First-principles data

[rev-vdW-DF2//r2SCAN+rVV10] initially bare TiN(100), after replacing 5.6 N per nm² by 2 O each, reaction N(surface) + O2(g) → 2 O(surface) + 1/2 N2(g), 0.71 nm² cell (remark: not checked against measurements; a rebuilt layer, which a real surface needn't reach): mean energy change of the reaction on going from zero to this coverage = -5.93 eV